First-principles data

Task: estimate the r2SCAN on HSE06 geometries result for N incorporated on the Si sublattice (N_{Si}) in zinc blende Si₀.₅Ge₀.₅ in F-43m (an ordered alloy, charge 0, spin 1/2, about Td symmetry, nucleus: Ge with 4 Si at 2.40 to 2.43 Å, 4.1 Å from the atom with the most spin, mean of 12 alike) (remark: the isotropic part lacks core polarization).
Answer: ⁷³Ge isotropic HF parameter a -9.33 MHz and uniaxial part (A∥ − A_iso)/2 of the Ge-73 hyperfine tensor -0.50 MHz